Simulation summary

1. SnSi3O6 (R3), on the lattice of SnGe3O6: rev-vdW-DF2 polycrystalline shear modulus in the Voigt-Reuss-Hill approximation 20.13 GPa, isotropic Young's modulus in the Voigt–Reuss–Hill (VRH) scheme 48.88 GPa, single-crystal elastic constant C11 143.7 GPa, single-crystal elastic constant C12 59.82 GPa, single-crystal elastic constant C13 -2.61 GPa
2. Al2 B2 In3 N7 (#107), external pressure of 9 GPa: r2SCAN a-axis length 3.155 Å, lattice constant c 27.41 Å, ρ 6.306 g/cm^3, mean distance to the closest neighbouring atom 1.781 Å, minimum distance from B to its nearest neighbors 1.370 Å, longest center-to-vertex distance in the B coordination polyhedron 1.575 Å